amorphous phase of Nb2O5 by PBEsol on r²SCAN+rVV10 cells (remark: a learned potential made the glass) => calculated gap with tail states 2.72 eV